Simulation summary

crystal	space group	case	theory	remark	result
gold (Au)	#225	In_Au at the 60° 1/2⟨110⟩ dislocation, Burgers vector 1/2⟨110⟩, line along ⟨110⟩, glide plane (111), one defect per 8.7 Å of line	PBEsol	the same calculation in r2SCAN missed its lab check in other metals	dislocation binding energy Eb (Eb > 0 means attraction) 0.18 eV
corundum (aluminum(III) oxide)	-	F_O-Zr_Al associate, charge +1, spin 1/2, about C1 symmetry, nucleus: Al with 6 O at 1.84 to 2.00 Å, 3.56 Å from the atom with the most spin	r²SCAN on HSE06 geometries	-	²⁷Al quadrupolar coupling constant -4.98 MHz; integrated spin magnetization in the atom's Voronoi volume 0.004 electrons
clean GaN(10-10) surface after uptake of 8.1 F atoms/nm²	-	0.99 nm² cell	HSE06//r²SCAN+rVV10	a rebuilt layer, which a real surface needn't reach	HOMO level of the slab's upper half relative to vacuum -7.87 eV; conduction band minimum of the slab's upper half relative to vacuum -4.31 eV
Ir	Fm-3m	Ru-O pair (Ru on Ir's site and O off-centre on a vacant Ir site), 108-site supercell, 4.30 Å apart, on lattice sites 4.72 Å apart, sharing 1 host neighbour, O beside 3 Ir	RPBE on rescaled r²SCAN geometries	the same calculation in r2SCAN missed its lab check on indium's pairs in Cu and Ag; may include binding to the vacancy beside O	binding energy of the complex (positive if association is favoured) 0.022 eV
bixbyite diindium trioxide	#206	Re_In center, on the In site with 6 O neighbours at a mean 2.18 Å, net spin 2 μB at charge +2 and 3 μB at charge +1, in a metastable form at charge +2	r2SCAN	-	configuration-coordinate difference ΔQ between the q = +2 and q = +1 equilibrium geometries 1.58 amu^½ Å; largest atomic displacement between the +2 and +1 charge states 0.13 Å
nitrogen vacancy near the HfO2/GaN(0001) interface	-	6.2 Å into the GaN from interface 2, the N face, (000-1), of GaN against HfO2, at a site bonded to 4 Ga	HSE06	one site in one model	net spin moment, q = +2 1 Bohr magnetons; minimum Ga–Ga distance across the vacancy (q = +2) 3.47 Å; max. Hirshfeld spin per atom (Ga, q = +2) 0.16 Bohr magnetons
8-formula-unit perovskite SrZrO3 cell containing 2 Gd in place of Sr and 1 vacant Sr site	-	lowest arrangement found, stress-free, space group Pm	r²SCAN+rVV10	not checked against measurements	effective coordination number (ECN) of gadolinium 7.7; largest Gd displacement magnitude u_max from ideal positions 0.39 Å; average length of the bonds to zirconium 2.096 Å; min. Zr bond length 2.025 Å; effective coordination number (ECN) of zirconium 5.9; largest Zr displacement magnitude u_max from ideal positions 0.10 Å
W/Ta(110), single adatom at a close-packed step	-	-	transition-state theory on RPBE with PBEsol's prefactor	the same calculation in r2SCAN+rVV10 missed its lab check on barriers	hop frequency per pathway along the bottom of the step at 25 °C 11 s⁻¹; hop frequency per pathway along the bottom of the step at 100 °C 2000 s⁻¹; hop frequency per pathway along the bottom of the step at 250 °C 730000 s⁻¹; hop frequency per pathway along the bottom of the step at 400 °C 1.9e+07 s⁻¹